Calculated properties

crystal, space group, theory, remark, p type limit above valence band [eV], n type limit below conduction band [eV]
zinc selenogallate (ZnGa2Se4), #111, r²SCAN with HSE06 band edges, -, 0.75, 0.22
divanadium pentoxide (V2O5), #9, r²SCAN with HSE06 band edges, only lower bounds, 2.00, -0.46
La2ScAlO6, P21/c, r²SCAN with HSE06 band edges, only lower bounds, 0.81, 0.78
In2MoO6, #136, r²SCAN with HSE06 band edges, -, 2.04, -0.75
Nb3TeI7, #156, r²SCAN+rVV10 with HSE06 band edges, -, 0.09, -0.37
BeSnAsP, #24, r²SCAN with HSE06 band edges, -, -0.24, 0.07
barium zinc oxide (BaZnO2), #152, r²SCAN with HSE06 band edges, -, 0.41, 0.37
ZnRh2O4, Fd-3m, r²SCAN with HSE06 band edges, -, -1.08, 1.00
MgZn2S3, #44, r²SCAN with HSE06 band edges, -, 0.00, 0.14
InGeSe, R-3m, r²SCAN+rVV10 with HSE06 band edges, -, -0.54, -0.66
Th2S5, #60, r²SCAN with HSE06 band edges, -, -0.01, 1.06
Cu2P7, #12, r²SCAN with HSE06 band edges, -, -0.46, -0.13